Calculated properties

Se1 Te3 W2 (P-6m2), neutral antisite selenium on the tellurium sublattice (site 2 of 3), 48-atom cell, from the pure elements
functional: rVV10
formation energy: -0.7 eV

WVO4 (P-421m), (001) surface, 11.1 Å film
functional: HSE
VBM depth below vacuum: 5.6 eV

Hf2 S4 Se2 Ti1 (C2/m)
functional: HSE06+D3
calculated electronic band gap: 1.0 eV

Sr2SnPbH12 (R-3)
functional: WC
near-Fermi-level density of states (DOS, window half-width ≈ 0.4 eV): 0.087 states/eV per atom

Bi2 Cs3 Rb3 (P3m1), (11-20) face, 6.4 Å film
functional: HSE
calculated E_g (direct): 0.329 eV

Br5 Fr2 Na3 (C2/m), (010) face, 9.3 Å film
functional: r2SCAN+rVV10
surface energy γ: 0.3 J/m^2

VRuCoSi3 (R3m), neutral V interstitial, 24-atom cell, from the pure elements
functional: r²SCAN
remark: doubtful: a reported test of magnetic order or of stability may not show what is said of it
formation energy: -1.7 eV

Al4 In1 Li1 S4 Se4 (P-42m)
functional: PBEsol0
remark: doubtful: it includes the strain energy of another functional's geometry
energy relative to the composition-weighted average of LiIn5S4Se4 and LiAl5S4Se4 in their P-42m forms: -9.091 meV per atom

Al4 Rh1 Ru3 (P4/mmm)
functional: MACE-MPA-0 (machine-learned potential)
remark: without LO-TO splitting
maximum zone-center phonon frequency (no LO-TO splitting): 342 cm^-1

kesterite-type Cu2ZnGeS4, germanium-site rhodium, 1 in 4
functional: LDA
calculated E_LUMO − E_HOMO: 0.000 eV

In2 O7 Si2 (Fd-3m), silicon-site gallium, 1 in 8
functional: r2SCAN+D3(BJ)-ATM
energy of substitution: 4.7 eV

BaPd2Al (R-3m), neutral Pd vacancy, 52-atom cell, from the pure elements
functional: r2SCAN+rVV10
remark: doubtful: it includes the strain energy of another functional's geometry
formation energy: 1.5 eV